formula & space group & system & functional & remark & result \\
\hline
cubic Li$_{3}$Zn & #225 & - & DFT (PBEsol) & - & volume per atom 15.9 Å³/atom \\
tetragonal LaPRu$_{2}$Si & #107 & on the lattice of SrRu2SiP & DFT (r2SCAN) & - & D(E) averaged from about 0.2 eV below to about 0.2 eV above E$_{F}$ 0.438 states/eV per atom \\
rhombohedral Al$_{5}$Co$_{2}$Ni & #166 & - & MEAM (force field) & - & Voigt–Reuss–Hill shear modulus 40.72 GPa; E$_{Hill}$ 109.2 GPa; elastic modulus C$_{11}$ 174.2 GPa; elastic modulus C$_{12}$ 82.68 GPa; elastic modulus C$_{13}$ 92.11 GPa; elastic modulus C$_{33}$ 148.1 GPa \\
rhombohedral CGe$_{6}$Si$_{3}$ & #160 & +2.4% biaxial strain in the (0001) plane & DFT (r2SCAN) & - & volume per atom 20.6 Å³/atom \\
orthorhombic AsPSnZn & #24 & +1.2% uniaxial strain along [100] & GW (G0W0 from r2SCAN) & - & computed band gap 1.09 eV \\
cubic strontium aluminum niobate & #225 & +1.2% uniaxial strain along [111] & hybrid DFT (HSE06) & doubtful & directionally averaged hole effective mass (harmonic mean) 1.120 m_0 \\
orthorhombic dimanganese nitride & #58 & +2% biaxial strain in the (001) plane & PET-OMat-S (machine-learned potential) & - & strain energy E$_{s}$ 7.077 meV/atom; ⟨σ$_{∥}$⟩ (tension positive) 5.172 GPa \\
monoclinic Mo$_{2}$Te$_{6}$W & #12 & - & r2SCAN+rVV10 & - & volume per atom 25.9 Å³/atom \\
monoclinic Hf$_{2}$NbO$_{8}$Ti & #8 & - & SevenNet-l3i5 (machine-learned potential) & - & volume per atom 13.5 Å³/atom \\
orthorhombic FeGe$_{4}$La$_{2}$ & #38 & - & AM05+U & - & D(E) averaged from about 0.2 eV below to about 0.2 eV above E$_{F}$ 0.683 states/eV per atom; spin polarisation near the Fermi level -24.01 %; maximum spin magnetic moment on a single atom 1.343 Bohr magnetons \\
tetragonal BaLaN$_{5}$Ti$_{2}$ & #123 & - & DFT (r2SCAN) & - & mass density 5.702 g/cm^3; mean nearest-neighbor separation 2.146 Å; lattice parameter along the a axis 3.976 Å; unit cell dimension c 8.141 Å; avg. NN distance at the N site (2 neighbors) 2.019 Å \\
hexagonal AgBa$_{2}$LiP$_{2}$ & #187 & - & DFT (r2SCAN) & - & bulk modulus B 49 GPa \\
tetragonal iron antimonate & #109 & - & hybrid DFT (HSE06) & - & computed band gap 2.86 eV \\
In3AlNSb3 & P3m1 & - & hybrid DFT (HSE06) & - & lowest zone-centre optic mode frequency (negative when imaginary) 26.46 cm^-1 \\
monoclinic CoNi$_{6}$Pt$_{2}$ & #12 & - & EAM (force field) & - & volume per atom 11.4 Å³/atom \\
W3OsS4 & P-1 & - & DFT (r2SCAN) & - & computed band gap 0.00 eV \\